DFT results

* CsCl-type TiFe, (001) biaxial strain, ε = +3.6%: EAM (force field) (remark: without LO-TO splitting) highest zone-center phonon frequency 260 cm-1